With DFT (r2SCAN), we obtain for HfMnSi (Pnma) a volume of 16 Å³/atom.
With r²SCAN+rVV10, we obtain for Pb5S2Br6 (C2/m, No. 12) a net magnetic moment of 0.0 μB/atom.
Calculations on As8Te3 (R-3m, No. 166) with r²SCAN+rVV10 yield a density of 6.06 g/cm³, an energy above competing phases of 46 meV/atom, a cohesive energy of 2.87 eV/atom and a states at Fermi level of 0.08 per eV per atom.
Calculations on BiLuTe3 (R3m, No. 160) with r²SCAN+rVV10 yield a net magnetic moment of 0.0 μB/atom.
Calculations on Pt4La4Sr (I4/m, No. 87) with DFT (r2SCAN) yield a bulk modulus of 51 GPa.
With DFT (r2SCAN), we obtain for the (02-21) facet of Sn4Ti6Zr (R-3m, No. 166) an adsorption energy of H by r2SCAN of -1.30 eV, an adsorption energy of OH by r2SCAN of -2.721 eV and an adsorption energy of H less that of OH by r2SCAN of 1.42 eV.
Calculations on Ti8RhAl15O40 (Cm, No. 8) with DFT (r2SCAN) yield a density of 3.88 g/cm³, an energy above competing phases of 37 meV/atom and a cohesive energy of 6.47 eV/atom.
Calculations on WCoBa2O6 (Fm-3m, No. 225) with r²SCAN+U yield a density of 7.59 g/cm³ and an energy above competing phases of -44 meV/atom.
Calculations on Zn3CdTe4 (I-42m, No. 121) with DFT (r2SCAN) yield an electronic permittivity by r2SCAN of 7.77.
Calculations on YPt3Al2 (P63/mmc) with DFT (r2SCAN) yield a bulk modulus of 153 GPa.
Calculations on Ba2NbO(PO4)2F (P21) with DFT (r2SCAN) yield a density of 4.27 g/cm³, an energy above competing phases of -10 meV/atom and a cohesive energy of 5.97 eV/atom.
Calculations on HgRb2O2 (I4/mmm, No. 139) with an optimally tuned hybrid (PBE-based) yield a tuned share of exact exchange at short range of 22.5 % and a spread of the Wannier function that it's tuned on of 1.64 Å².
With r²SCAN+rVV10, we obtain for CuK2Sb (Cmcm, No. 63) a density of 3.44 g/cm³, an energy above competing phases of 28 meV/atom and a cohesive energy of 2.58 eV/atom.
Calculations on Cd3MgTe4 (Amm2, No. 38) with a fit to the RPA's screening (on r²SCAN's bands) yield an inverse range of the screening of 1.12 Å⁻¹.
With DFT (r2SCAN), we obtain for the (111) surface of Cr2AlB2 (Cmmm) a surface energy of 2.4 J/m2.
With r²SCAN, averaged at 300 K, over all directions, we obtain for ZnSrO2 (Pnma, No. 62) a mean hole mass of 2.22 mₑ.